1. Ag3Cu3Sn2 (Pm), -1.5% uniaxial strain along [010]: LDA calculated electronic band gap 0.0 eV
2. Mn6SiSnC2 (P4/mmm), +1.2% biaxial strain in the (001) plane: PBEsol calculated electronic band gap 0.0 eV
3. rutile-type calcium bromide (P4$_{2}$/mnm, #136): HSE06@PBE calculated electronic band gap 5.7 eV
4. Ge3Si3N8 (Cc), +2% biaxial strain in the (100) plane: optB86b-vdW calculated electronic band gap 2.9 eV